Cs4Rb2SbBi (space group P-6m2), neutral Rb vacancy (9-fold site), 32-atom cell / r²SCAN / average outward displacement of the defect's nearest neighbors: -0.220 Å / max. displacement of host atoms: 0.415 Å
Nb2CSb (space group R-3m), (11-20) surface, 9.8 Å film / r²SCAN+SOC (remark: doubtful: it includes the strain energy of another functional's geometry) / E_surf: 1.90 J/m^2
monoclinic Be2MgTe3 (space group Cc), Au_Be defect (site 1 of 2), 1 in every 12 substituted / HSE06 / calculated largest Eg near the Fermi energy: 2.000 eV / net spin magnetic moment per cell: 1 μ_B / maximum local spin moment: 0.170 μ_B
triclinic ordered Sn3AsSe1.5S0.5 (space group P-1), neutral Va_Se defect (site 2 of 2), pure-element reservoirs, 36-atom supercell / PBEsol / E_f: 1.14 eV
monoclinic KGeF3 (space group P2_1/m), neutral Va_F defect (4-fold site), 30-atom supercell / r²SCAN / net spin magnetic moment per cell: 0.999 μ_B / maximum local spin moment: 0.276 μ_B
Sc4Rh2Ga (space group R-3m) / HISS / density of states within about 0.4 eV of the Fermi energy: 0.371 states/eV per atom
monoclinic Bi7SbS12 (space group Pm) / TPSS / effective mass of electrons: 0.39 m₀
Sn2O3 (space group R-3), sheet, 1 layer / SOGGA / calculated bandgap: 2.94 eV
O1-nickel(IV) oxide (space group P-3m1), Au_Ni defect, 1 in every 9 substituted / HSE06+D3(BJ) / calculated largest Eg near the Fermi energy: 2.170 eV / calculated energy of the lowest unoccupied state relative to the highest occupied state: 0.000 eV
rhombohedral MoBi6O12 (space group R-3) / HSE06 / calculated largest Eg near the Fermi energy: 2.876 eV / calculated energy of the lowest unoccupied state relative to the highest occupied state: 2.876 eV
tetragonal ordered MnFeCoSn0.5Si0.5 (space group P-4m2) / PBEsol / magnetic moment: 1.06 Bohr magnetons per atom
monoclinic Bi2Sr2O2Se3 (space group C2/m), (010) facet, t_film = 4.1 Å / r²SCAN / calculated bandgap: 2.62 eV